DFT results

G0W0 from r2SCAN (with r2SCAN's spin-orbit coupling added) gives Bi3SbTe6 (P21/m) a computed least direct gap by G0W0 with spin-orbit coupling of 0.64 eV and a computed excess of the least direct gap over the band gap by G0W0 with spin-orbit coupling of 0.03 eV.

r²SCAN predicts that TiNb2Mo (Fm-3m) has a largest atomic moment of 0.69 μB, a magnetisation of 0.00 T, a size of the spin polarisation at Fermi level of 0.00 % and a lead of parallel spins over the best other order of -13 meV per magnetic atom.